HSE run on β-Ga2O3 (C2/m), F on O's site next to N on O's site, in its lowest form at each charge (remark: not checked against measurements) finished: lowest principal value of the elastic dipole (positive if it expands the crystal) (charge 0) = 4.4 eV, middle principal value of the elastic dipole (positive if it expands the crystal) (charge 0) = 5.2 eV, highest principal value of the elastic dipole (positive if it expands the crystal) (charge 0) = 5.3 eV
HSE run on ZnGaInO4 (P2/m), N-Ga pair (N_O–Ga_Zn), ordered cations, ground-state configuration in each charge state (remark: not checked against measurements) finished: lowest principal value of the elastic dipole (positive if it expands the crystal) (charge 0) = -2.4 eV, middle principal value of the elastic dipole (positive if it expands the crystal) (charge 0) = -1.9 eV, highest principal value of the elastic dipole (positive if it expands the crystal) (charge 0) = 0.5 eV
HSE run on monoclinic HfO2 (P21/c), vacancy of O next to interstitial H, in its lowest form at each charge (remark: not checked against measurements) finished: lowest principal value of the elastic dipole (positive if it expands the crystal) (charge -1, Fermi level at the valence band top) = -6.0 eV, middle principal value of the elastic dipole (positive if it expands the crystal) (charge -1, Fermi level at the valence band top) = -1.8 eV, highest principal value of the elastic dipole (positive if it expands the crystal) (charge -1, Fermi level at the valence band top) = 7.1 eV
HSE run on diamond (C), H-Al pair (H_i–Al_C), ground-state configuration in each charge state finished: lowest principal value of the elastic dipole (positive if it expands the crystal) (charge 0) = 25.2 eV, middle principal value of the elastic dipole (positive if it expands the crystal) (charge 0) = 39.8 eV, highest principal value of the elastic dipole (positive if it expands the crystal) (charge 0) = 41.6 eV
r²SCAN run on monoclinic ZrO2 (P21/c), Cl on O's site next to N on O's site, in its lowest form at each charge (remark: not checked against measurements) finished: lowest principal value of the elastic dipole (positive if it expands the crystal) (charge 0) = -0.4 eV, middle principal value of the elastic dipole (positive if it expands the crystal) (charge 0) = 7.4 eV, highest principal value of the elastic dipole (positive if it expands the crystal) (charge 0) = 22.1 eV
r²SCAN run on diamond cubic Si, N-In pair (N_Si–In_Si), ground-state configuration in each charge state finished: lowest principal value of the elastic dipole (positive if it expands the crystal) (charge 0) = -9.2 eV, middle principal value of the elastic dipole (positive if it expands the crystal) (charge 0) = -9.2 eV, highest principal value of the elastic dipole (positive if it expands the crystal) (charge 0) = -6.2 eV
r²SCAN run on C54 TiSi2, substitutional Mg on the Ti site (Mg_Ti) (remark: not checked against measurements) finished: lowest principal value of the elastic dipole (positive if it expands the crystal) = 2.4 eV, middle principal value of the elastic dipole (positive if it expands the crystal) = 4.9 eV, highest principal value of the elastic dipole (positive if it expands the crystal) = 9.1 eV
HSE run on MgO (Fm-3m), As interstitial defect (As_i), ground-state configuration along the migration path (remark: not checked against measurements) finished: lowest principal value of the elastic dipole (positive if it expands the crystal) (charge -1, Fermi level at the valence band top) = 37.5 eV, middle principal value of the elastic dipole (positive if it expands the crystal) (charge -1, Fermi level at the valence band top) = 44.4 eV, highest principal value of the elastic dipole (positive if it expands the crystal) (charge -1, Fermi level at the valence band top) = 44.4 eV
GGA-PBEsol run on wurtzite AlN, Ni interstitial defect (Ni_i), ground-state configuration along the migration path (remark: the supercell may bias an open shell's anisotropy; not checked against measurements) finished: lowest principal value of the elastic dipole (positive if it expands the crystal) (charge +2, Fermi level at the valence band top) = 5.7 eV, middle principal value of the elastic dipole (positive if it expands the crystal) (charge +2, Fermi level at the valence band top) = 5.7 eV, highest principal value of the elastic dipole (positive if it expands the crystal) (charge +2, Fermi level at the valence band top) = 17.6 eV
r²SCAN run on hexagonal La2O3, substitutional Ti on the La site (Ti_La), ground-state configuration in each charge state (remark: the supercell may bias an open shell's anisotropy; not checked against measurements) finished: lowest principal value of the elastic dipole (positive if it expands the crystal) (charge +2, Fermi level at the valence band top) = -7.2 eV, middle principal value of the elastic dipole (positive if it expands the crystal) (charge +2, Fermi level at the valence band top) = -5.9 eV, highest principal value of the elastic dipole (positive if it expands the crystal) (charge +2, Fermi level at the valence band top) = 5.3 eV
GGA-PBEsol run on zincblende GaP, Cl interstitial defect (Cl_i), ground-state configuration along the migration path (remark: a rival form or path lies close; not checked against measurements) finished: lowest principal value of the elastic dipole (positive if it expands the crystal) (charge +1, Fermi level at the valence band top) = 6.7 eV, middle principal value of the elastic dipole (positive if it expands the crystal) (charge +1, Fermi level at the valence band top) = 7.0 eV, highest principal value of the elastic dipole (positive if it expands the crystal) (charge +1, Fermi level at the valence band top) = 23.4 eV
HSE run on BN (F-43m), vacancy-Ga pair (V_B–Ga_B), ground-state configuration along the migration path (remark: not checked against measurements) finished: lowest principal value of the elastic dipole (positive if it expands the crystal) (charge -3, Fermi level at the valence band top) = 24.4 eV, middle principal value of the elastic dipole (positive if it expands the crystal) (charge -3, Fermi level at the valence band top) = 35.9 eV, highest principal value of the elastic dipole (positive if it expands the crystal) (charge -3, Fermi level at the valence band top) = 40.0 eV
r²SCAN run on alpha-Al2O3 (R-3c), vacancy-N pair (V_O–N_O), ground-state configuration in each charge state (remark: the supercell may bias an open shell's anisotropy; not checked against measurements) finished: lowest principal value of the elastic dipole (positive if it expands the crystal) (charge 0) = 1.7 eV, middle principal value of the elastic dipole (positive if it expands the crystal) (charge 0) = 4.5 eV, highest principal value of the elastic dipole (positive if it expands the crystal) (charge 0) = 6.1 eV
HSE run on rhombohedral AlLaO3, C interstitial defect (C_i), ground-state configuration along the migration path (remark: rough, as the host's stress is far from linear; a rival form or path lies close; depends on the cell's size; not checked against measurements) finished: lowest principal value of the elastic dipole (positive if it expands the crystal) (charge +4, Fermi level at the valence band top) = 14.9 eV, middle principal value of the elastic dipole (positive if it expands the crystal) (charge +4, Fermi level at the valence band top) = 24.7 eV, highest principal value of the elastic dipole (positive if it expands the crystal) (charge +4, Fermi level at the valence band top) = 42.9 eV
DD-r2SCAN run on 4H-SiC, P interstitial defect (P_i), ground-state configuration along the migration path (remark: a rival form or path lies close; not checked against measurements) finished: lowest principal value of the elastic dipole (positive if it expands the crystal) (charge -1, Fermi level at the valence band top) = 25.1 eV, middle principal value of the elastic dipole (positive if it expands the crystal) (charge -1, Fermi level at the valence band top) = 35.0 eV, highest principal value of the elastic dipole (positive if it expands the crystal) (charge -1, Fermi level at the valence band top) = 41.8 eV
DD-r2SCAN run on alpha-quartz GeO2 (P3121), B on Ge's site, in its lowest form at each charge (remark: the supercell may bias an open shell's anisotropy; not checked against measurements) finished: lowest principal value of the elastic dipole (positive if it expands the crystal) (charge 0) = -5.2 eV, middle principal value of the elastic dipole (positive if it expands the crystal) (charge 0) = -3.3 eV, highest principal value of the elastic dipole (positive if it expands the crystal) (charge 0) = 1.4 eV
HSE run on Si2N2O (Cmc2_1), H-vacancy pair (H_i–V_Si), ground-state configuration in each charge state (remark: the supercell may bias an open shell's anisotropy; not checked against measurements) finished: lowest principal value of the elastic dipole (positive if it expands the crystal) (charge -2, Fermi level at the valence band top) = 1.0 eV, middle principal value of the elastic dipole (positive if it expands the crystal) (charge -2, Fermi level at the valence band top) = 8.3 eV, highest principal value of the elastic dipole (positive if it expands the crystal) (charge -2, Fermi level at the valence band top) = 12.2 eV
DD-r2SCAN run on β-Si3N4 (P63/m), Mg on Si's site, in its lowest form at each charge (remark: not checked against measurements) finished: lowest principal value of the elastic dipole (positive if it expands the crystal) (charge -2, Fermi level at the valence band top) = 11.8 eV, middle principal value of the elastic dipole (positive if it expands the crystal) (charge -2, Fermi level at the valence band top) = 18.2 eV, highest principal value of the elastic dipole (positive if it expands the crystal) (charge -2, Fermi level at the valence band top) = 20.4 eV
RPBE run on B20 CoSi, substitutional S on the Si site (S_Si) (remark: not checked against measurements) finished: lowest principal value of the elastic dipole (positive if it expands the crystal) = -0.5 eV, middle principal value of the elastic dipole (positive if it expands the crystal) = 2.2 eV, highest principal value of the elastic dipole (positive if it expands the crystal) = 2.2 eV
r²SCAN run on diamond-cubic Ge (Fd-3m), interstitial Sb, in the lowest form on its migration path (remark: a rival form or path lies close; this method missed its lab check) finished: lowest principal value of the elastic dipole (positive if it expands the crystal) (charge +1, Fermi level at the valence band top) = 13.8 eV, middle principal value of the elastic dipole (positive if it expands the crystal) (charge +1, Fermi level at the valence band top) = 15.5 eV, highest principal value of the elastic dipole (positive if it expands the crystal) (charge +1, Fermi level at the valence band top) = 19.4 eV
DD-r2SCAN run on ZrSiO4 (I41/amd), P on Si's site, in its lowest form at each charge (remark: not checked against measurements) finished: lowest principal value of the elastic dipole (positive if it expands the crystal) (charge -1, Fermi level at the valence band top) = 4.9 eV, middle principal value of the elastic dipole (positive if it expands the crystal) (charge -1, Fermi level at the valence band top) = 5.9 eV, highest principal value of the elastic dipole (positive if it expands the crystal) (charge -1, Fermi level at the valence band top) = 14.5 eV
r²SCAN run on CuAu-I ordered In0.5Ga0.5As, Zn interstitial defect (Zn_i), ordered alloy, lowest-energy configuration along the migration path (remark: a rival form or path lies close; not checked against measurements) finished: lowest principal value of the elastic dipole (positive if it expands the crystal) (charge +2, Fermi level at the valence band top) = 5.1 eV, middle principal value of the elastic dipole (positive if it expands the crystal) (charge +2, Fermi level at the valence band top) = 9.4 eV, highest principal value of the elastic dipole (positive if it expands the crystal) (charge +2, Fermi level at the valence band top) = 9.4 eV
GGA-PBEsol run on L12 Al3Sc (Pm-3m), Co on Sc's site (remark: not checked against measurements) finished: lowest principal value of the elastic dipole (positive if it expands the crystal) = -5.6 eV, middle principal value of the elastic dipole (positive if it expands the crystal) = -5.6 eV, highest principal value of the elastic dipole (positive if it expands the crystal) = 0.3 eV
r²SCAN run on ordered Hf0.5Zr0.5O2 (Pc), C-Al pair (C_O–Al_Zr), chemically ordered alloy, most stable configuration at every charge state (remark: the supercell may bias an open shell's anisotropy; not checked against measurements) finished: lowest principal value of the elastic dipole (positive if it expands the crystal) (charge 0) = -0.6 eV, middle principal value of the elastic dipole (positive if it expands the crystal) (charge 0) = 4.6 eV, highest principal value of the elastic dipole (positive if it expands the crystal) (charge 0) = 11.9 eV